Crystal; Space group; System; Theory; N(E) within ~0.4 eV of E_F [states/eV per atom]
ScAuZnIn; No. 216; copper replacing zinc, substitution level 1/8; HSE06; 0.249
La9In3C2; No. 164; neutral indium interstitial, calculated in a cell of 28 atoms; HSE06; 0.603
Mo2RhPt; No. 123; neutral boron interstitial, calculated in a cell of 32 atoms; r2SCAN+rVV10+SOC; 0.679
AgCuS6; No. 2; -; LDA; 0.296
MgHf4N5; No. 87; -; SG4; 0.204
La2Cu4Ge3As; P4mm; Zn substituting for Ge (site 1 of 3), 1 in 9; r2SCAN+SOC; 0.279
CaAu10Cu2; No. 2; neutral copper vacancy, calculated in a cell of 26 atoms; HSE06; 0.234
Nb3Bi; Pm-3n; Pb substituting for Bi, 1 in 8; PBEsol; 0.791